beta-SiC, Ta_Si, defects of charge +1 at 1 × 10²⁰ cm⁻³, no scattering by free electrons or holes; HSE06 (partly with r²SCAN force constants) + T-matrix and Boltzmann transport (remark: the same calculation in r2SCAN missed its lab check on dopants that give free carriers; from a small supercell, whose images affect the defect strongly); mean phonon-defect scattering rate from the mass change alone (2 THz) 3.1 ns⁻¹; mean phonon-defect scattering rate from the mass change alone (3 THz) 36 ns⁻¹; mean phonon-defect scattering rate from the mass change alone (4 THz) 560 ns⁻¹; mean phonon-defect scattering rate from the mass change alone (6 THz) 150 ns⁻¹; mean phonon-defect scattering rate from the mass change alone (8 THz) 67 ns⁻¹; mean phonon-defect scattering rate from the mass change alone (12 THz) 63 ns⁻¹